At the PBEsol level, CsTlP2S6 [Imm2] (ε_biax = +2.4% in the (100) plane) shows a strain energy Es of 2.280 meV/atom and a mean in-plane stress σ∥ (positive = tensile) of 0.601 GPa.
At the PBE level, Nb4AsP3 [C2] (-3% uniaxial strain along [010], other dimensions held) (remark: doubtful) shows a density of states N(E) averaged over approximately EF ± 0.2 eV of 0.114 states/eV per atom.